TM predicts that ordered Hf0.5Ti0.5NiSi (R3m) has a calculated band gap of 0.71 eV.
HSE06 predicts that GeSi7C2 (Imm2) has a calculated band gap of 0.00 eV.
optB88-vdW predicts that hafnium zirconium niobium sulfide (Hf2ZrNbS8) (P3m1) (+1.6% [1-100] uniaxial strain) has an average DOS within approximately ±0.4 eV of the Fermi level of 0.240 states/eV per atom.
r2SCAN gives FeCoIn intermetallic (I4mm) (remark: without LO-TO splitting) a highest Γ-point phonon frequency of 267 cm^-1.
r2SCAN predicts that rhenium ruthenium antimonide (ReRu2Sb) (Fm-3m) (same cell size and shape as MnRu2Sb) (remark: doubtful) has a stiffness matrix element C11 of 287.6 GPa, a stiffness matrix element C12 of 316.3 GPa and a stiffness matrix element C44 of 156.9 GPa.
r2SCAN predicts that SbGaO2Se (P4mm) (ε_biax = -1.5% in the (001) plane) has a strong-absorption onset (α = 10 μm⁻¹) of 2.414 eV, a power reflection coefficient at 589 nm of 30.22 %, a refractive index at 589 nm of 3.441, an Im(ñ) at 589 nm of 0.039, a refractive index at 193 nm of 1.836 and an Im(ñ) at 193 nm of 1.891.
HSE06 predicts that AgHg2GaS2Se2 (Cm) (same cell size and shape as AgCd2GaS2Se2) has an average nearest-neighbor distance of 2.443 angstrom and an avg. NN distance at the Hg site (4 neighbors) of 2.635 angstrom.
PET-MAD-S 1.6+D3(BJ) (machine-learned potential) gives rubidium copper rhodium fluoride (Rb2CuRhF6) (Fm-3m) a K_0 of 74 GPa.